{"formula": "hydroxylated wurtzite ZnO(0001), with 5.6 bridging OH per nm²", "case": "ordered monolayer of the aminosilane C8H21NSi (O-H* + R-SiMe2(NMe2) → O-SiMe2R* + HNMe2, R = butyl), 1-molecule cell, 2.77 molecules/nm²", "xc": "BEEF-vdW on rev-vdW-DF2 geometries", "remark": "not checked against measurements; the polar slab has an unscreened field", "energy change per molecule on reaction of the gas with the uncoated surface (negative if energy is released) [eV]": -1.04}
{"formula": "clean platinum (111) surface", "case": "ordered monolayer of the sulfonic acid C4H10O3S (R-SO3H → RSO3* + ½ H2, R = butyl), 1-molecule cell, 3.75 molecules/nm²", "xc": "optB88-vdW on rev-vdW-DF2 geometries", "remark": "not checked against measurements", "energy change per molecule on reaction of the gas with the uncoated surface (negative if energy is released) [eV]": -0.94}
{"formula": "clean aluminum (111) surface", "case": "ordered monolayer of the thiol C6HF5S (R-SH → RS* + ½ H2, R = pentafluorophenyl), 1-molecule cell, 2.9 molecules/nm²", "xc": "r2SCAN+rVV10 on rev-vdW-DF2 geometries", "remark": "not checked against measurements; a thicker slab binds a little more weakly", "energy change per molecule on reaction of the gas with the uncoated surface (negative if energy is released) [eV]": -1.46}